Within PBEsol ΔSCF on r²SCAN+rVV10 geometries, a surface Hf atom (bonded to 5 O, and to O of the adsorbate; 1.9 Å below the adsorbate-free surface's top heavy atom) beside reacted H2O (split into OH (on Hf) and H (on O)) on pristine am-HfO2 surface (adsorbed at an areal density of 0.84/nm²) (remark: its lab check passed, but had no case like this; one small patch, and a learned potential made the glass; other products may be lower; less sure for a transition metal in a compound) is found to have a Hf 4f7/2 BE shift from the substrate signal of -0.10 eV.